At the DFT-PBEsol level, the band of the Si-O stretch of OH bonded to Hf and Si (mixed with the motion of the slab's own bonds; one mode per cell) at the reacting site before the step O-HfCl3* + N2H4 → O-HfCl2(NHNH2)* + HCl (earlier: HfCl4 binds at O-H and loses Cl as HCl) on (101) surface of α-cristobalite SiO2 with 4.9 Q³ silanols/nm² (1.6 nm² cell) (remark: not checked against measurements; less sure, as it couples to atoms that were held) shows an IIR per cell (E ⊥ surface) of 39 km/mol.

At the HSE06 ΔSCF on r2SCAN geometries level, Tc_i in diamond cubic silicon (charge +1, atom: Tc with 10 Si at 2.43 to 2.74 Å, part of the defect) (remark: such values missed their lab check, which had only other elements; one k-point can split like atoms by about 0.3 eV) shows a Tc 3d XPS chemical shift vs. Tc on the Si site (q = -1) of 1.99 eV.

At the PBE0-D3(BJ) level, the gas-phase reaction LaCp3(PH3) → LaCp3 + PH3 shows a La-L bond length in the reactant (L = leaving ligand, bound through P) of 3.077 Å, an overall Wiberg-Mayer bond order between the leaving ligand and the rest of the complex of 0.41, a relaxed bond force constant k_relaxed for the bond that dissociates of 40 N/m, a Bader charge of the leaving ligand in the reactant of 0.04 e and an electronic dissociation energy to frozen fragments of 61 kJ/mol.

According to transition-state theory on rev-vdW-DF2//r2SCAN+rVV10, the reaction MoO2Cl2 → MoOCl2* + O* at a full inhibitor layer of butanal (bound by butanal → C4H7O* + ½ H2; 5.9 per nm²) on bare Mo(110) (1.54 nm² cell, gas at 10 Pa) (remark: not checked against measurements; from a constrained structure, not a true saddle; the adsorbed precursor is ionized, so this holds only at about one per cell; the rate leaves out the wait in a deeper state, so may be far too fast; the top may be a constrained point on the way into the layer; with estimated vibrations) has a log10 of the site-normalized net reaction rate in s⁻¹ at 250 °C, with competing channels neglected of -9.3, a log10 of the site-normalized net reaction rate in s⁻¹ at 400 °C, with competing channels neglected of -7.5 and a log10 of the site-normalized net reaction rate in s⁻¹ at 550 °C, with competing channels neglected of -7.8.

According to hybrid DFT (HSE06), an O vacancy near the interface of HfO2/SiO2 on Si(110) (2.9 Å into the amorphous HfO2 from interface 2, the first interface of SiO2 with HfO2, at a site bonded to 4 Hf) (remark: one site in one model; this method missed its lab check) has an isotropic hyperfine coupling constant A_iso of the 177Hf nucleus with the most spin density, charge state +1 of 119.7 MHz.

At the DD-PBE0 on r2SCAN+rVV10 geometries level, Sn-doped rutile TiO2 (1 Sn replacing Ti in 8 formula units) ((101) film clamped to the lattice of MoO2, space group P1) (remark: not checked against measurements; for one orientation of the dopants) shows a calculated VBM–CBM gap of 3.51 eV.

According to DLPNO-CCSD(T)/CBS//B3LYP-D4 plus ωB97M-V/SMD solvation, F⁻-induced Si–O bond scission in Si(CH3)(OH)2–OH (low-k SiCOH cluster model) in aqueous solution (3 further explicit waters, etchant at 1 mol/L, associative path) (remark: this method missed its lab check) has a ΔG(separated reactants → reactant complex) at 25 °C of 7.2 kJ/mol, a ΔG‡(TS1) vs. separated reactants (Si–F formation, 25 °C) of 60.3 kJ/mol, a ΔG of the adduct intermediate with respect to the separate reactants at 25 °C of 43.2 kJ/mol, a Gibbs free energy of TS2 (Si–O bond cleavage with H transfer) relative to the separated reactants at 25 °C of 86.4 kJ/mol and a ΔG(separated reactants → product complex) at 25 °C of 31.0 kJ/mol.

According to transition-state theory on PBE0-D3(BJ), the gas-phase reaction Te(NHMe)2 → TeH(NHMe) + HN=CH2 (remark: not checked against measurements) has a log10 of the HPL rate constant k∞ in s⁻¹ at 200 °C of -7.7, a log10 of the HPL rate constant k∞ in s⁻¹ at 300 °C of -4.0 and a log10 of the HPL rate constant k∞ in s⁻¹ at 400 °C of -1.4.

According to DFT (r2SCAN), an In atom (neighbours O at 2.06, 2.08, 2.17 and 2.25 Å; H at 1.88 Å; nearest metal In at 3.09 Å; 1.88 Å from the defect) at an O vacancy holding one H (charge +1; as H on metal; the missing O was bonded to 2 In and 1 Ga; nearest metals In at 2.0 Å, In at 2.2 Å, Ga at 2.9 Å, Ga at 3.1 Å and Zn at 3.2 Å) in low-density non-crystalline InGaZnO4 (mass density 5.53 g/cm³) (remark: not checked against measurements; a learned potential made the glass; without the cell's charged background, about 0.2 eV higher per unit of positive charge; with the core hole its sign may differ) has an initial-state In 1s core-level shift (CLS) from the mean In binding energy in the defect-free film of 0.29 eV and an initial-state ΔBE(In 1s) vs. the same atom without the defect of 0.47 eV.

According to PBEsol ΔSCF on r2SCAN+rVV10 geometries, a C atom (in C8H12Pt; bonded to H and 2 C, and to Ru of the surface; C-C 1.46 to 1.47 Å, C-surface Ru 2.16 Å) of reacted Pt(MeCp)Me3 (split into C8H12Pt (on Al and Ru), CH3 (on Al and Ru) and H (on Ru)) on bare RuAl(110) (coverage 1.00 per nm²) (remark: not checked against measurements; other products may be lower) has a core-level C 1s binding-energy shift (relative to C bonded to H, 2 C and Pt in gaseous Pt(MeCp)Me3, 1.43, 1.43 and 2.33 Å from its heavy neighbours, after adding the adsorbate-free surface's work function) of -0.75 eV.

At the BEEF-vdW on rev-vdW-DF2 geometries level, an ordered monolayer of the phosphonic acid C12H27O3P (R-PO(OH)2 → RPO3* + H2, R = dodecyl) on pristine (110) facet of W (4.72 molecules per nm², 1 per cell) (remark: not checked against measurements) shows a grafting energy per molecule from the vapour onto the ungrafted surface (favourable when negative) of -3.72 eV and a WF of the uncoated surface of 5.07 eV.

According to r2SCAN-D4//ωB97X-D3(BJ), gaseous HfF4(CO) (name: carbonyltetrafluorohafnium) (remark: not checked against measurements; DFT may falsely share the charge between the ion's pieces) has a first adiabatic ionization energy (cation fragmented but still loosely held together) of 12.02 eV.

At the DFT-PBEsol level, Zn-substituted polar orthorhombic ZrO2 with Zn on 3.12% of cation sites and 1.56% of the O sites vacant to compensate it ((111) film at +2% biaxial strain, one quasi-random Zr31ZnO63 cell, single domain, axis 1 the long one and 3 along the polarization as counted from fluorite) (remark: not checked against measurements) shows an elastic constant C44 of 66 GPa, an elastic constant C55 of 54 GPa and an elastic constant C66 of 86 GPa.

At the DFT (r2SCAN) level, an In atom (neighbours O at 2.06, 2.13, 2.14, 2.19, 2.26 and 2.53 Å; nearest metal Ga at 3.07 Å; 4.97 Å from the defect) at an O vacancy holding one H (charge 0; as H on metal; the missing O was bonded to 2 In and 2 Ga; nearest metals In at 1.7 Å, Zn at 1.8 Å, Ga at 2.2 Å, Ga at 3.2 Å and Ga at 3.6 Å) in amorphous indium gallium zinc oxide with an atomic ratio of In:Ga:Zn = 2:3:1 (remark: not checked against measurements; a learned potential made the glass; it may ionize in a larger cell; this method's Ga and In couplings were 30 to 70% too small in two measured radicals; the isotropic part lacks core polarization; this form is never the stable one in HSE06) shows a ¹¹⁵In isotropic hyperfine coupling constant of 111 MHz, a weakest principal hyperfine coupling to the indium-115 nucleus of 109 MHz, a principal ¹¹⁵In hyperfine coupling constant of intermediate magnitude of 110 MHz and a largest-magnitude principal value of the ¹¹⁵In hyperfine tensor of 114 MHz.

According to optB88-vdW//rev-vdW-DF2, SiCH3 on Si-terminated TaSi2(10-12) (remark: the same calculation in rev-vdW-DF2 missed its lab check) has a reaction energy to form it from the gases CH4, SiH4 and H2 of -0.42 eV.

According to RPBE, Ag at the Σ11 (113)[1-10] symmetric tilt grain boundary in fcc Cu (1.18 solute atoms per nm²) (remark: the same calculation in r2SCAN missed its lab check) has a solute segregation energy from its most stable site in bulk Cu to the most favourable segregation site (negative for exothermic segregation) of -0.21 eV.